Within HSE06, the (N_O–Sc_Hf) defect complex in HfO2 (space group Pca21, no. 29) (charge +1, spin 1/2, on the O site with 3 Hf at a mean 2.10 Å, about C1 symmetry, nucleus: Hf with 6 O at 2.04 to 2.21 Å and 1 N at 2.19 Å, 2.19 Å from the atom with the most spin) (remark: the electron may be partly the host's own; the isotropic part lacks core polarization) is found to have a hafnium-177 hyperfine interaction tensor eigenvalue closest to zero of -15.7 MHz, an intermediate-magnitude principal value of the ¹⁷⁷Hf hyperfine tensor of -15.8 MHz and a ¹⁷⁷Hf principal hyperfine coupling constant (largest in magnitude) of -16.8 MHz.